Computed values

Task: estimate the r2SCAN result for intermetallic Zr₂Mn₃Ni (P6₃/mmc, #194).
Answer: formation enthalpy -0.24 eV atom⁻¹

Task: estimate the HSE06 result for Ba3Zr2O7 (I4/mmm).
Answer: theoretical band gap 4.71 eV

Q: What does r2SCAN give for SrGe₂O₅ (Pbam, #55)?
A: The K_0 is 160 GPa.

Q: What does r2SCAN+rVV10, averaged at 300 K give for CdGeN2 (Pna21)?
A: The ⟨m_h*⟩ is 1.47 mₑ.